DFT results

With DFT-r2SCAN, we obtain for Sr3Zn2Al3 (space group Cmcm) a colour CIELAB (L*) of 77, a colour CIELAB (a*) of 1, a colour CIELAB (b*) of 0.00 and a colour CIELAB (C*) of 1. Calculations on NiPd3As8 (space group R-3) with DFT-r2SCAN yield a colour CIELAB (L*) of 81, a colour CIELAB (a*) of 0.00, a colour CIELAB (b*) of -1 and a colour CIELAB (C*) of 1. With DFT-r2SCAN, we obtain for cubic AuCa3O (space group No. 221) a colour CIELAB (L*) of 53, a colour CIELAB (a*) of 48, a colour CIELAB (b*) of 8 and a colour CIELAB (C*) of 49. With DFT-r2SCAN, we obtain for MgAuAl2 (space group Cmcm) a colour CIELAB (L*) of 82, a colour CIELAB (a*) of 0.00, a colour CIELAB (b*) of -2 and a colour CIELAB (C*) of 2. Calculations on TiPd3In (space group C2/m) with DFT-r2SCAN yield a colour CIELAB (L*) of 80, a colour CIELAB (a*) of -1, a colour CIELAB (b*) of 2 and a colour CIELAB (C*) of 2. Calculations on monoclinic ZnMg5 (space group No. 8) with DFT-r2SCAN yield a colour CIELAB (L*) of 96, a colour CIELAB (a*) of 0.00, a colour CIELAB (b*) of 0.00 and a colour CIELAB (C*) of 0.00. Calculations on monoclinic Pt4La2Ge3P (space group No. 6) with DFT-r2SCAN yield a colour CIELAB (L*) of 70, a colour CIELAB (a*) of 6, a colour CIELAB (b*) of -3 and a colour CIELAB (C*) of 7. Calculations on orthorhombic In4Rh4La3 (space group No. 71) with DFT-r2SCAN yield a colour CIELAB (L*) of 79, a colour CIELAB (a*) of 1, a colour CIELAB (b*) of 1 and a colour CIELAB (C*) of 1.